First-principles data

r²SCAN gives rhombohedral Sm-Rh compound Sm3Rh2 (R-3) an a-axis resistivity at room temperature of 170 micro-ohm cm and a resistivity parallel to c at room temperature of 170 micro-ohm cm.
GGA-PBEsol gives tetragonal lanthanum manganese germanide LaMn2Ge2 (I4/mmm) an a-axis resistivity at room temperature of 180 micro-ohm cm and a resistivity parallel to c at room temperature of 270 micro-ohm cm.